Simulation summary

monoclinic hafnium oxide, Li–C defect pair (Li_{i}–C_{O}), charge 0, spin 1/2, on the O site with 4 Hf at a mean 2.20 Å, about C1 symmetry, nucleus: Hf with 6 O at 2.03 to 2.25 Å and 1 C at 2.31 Å, 2.31 Å from the atom with the most spin
functional: r2SCAN on HSE06 geometries
remark: the isotropic part lacks core polarization
¹⁷⁷Hf Fermi contact hyperfine interaction: 120 MHz
axial part (A∥ − A_iso)/2 of the ¹⁷⁷Hf hyperfine tensor: 17.3 MHz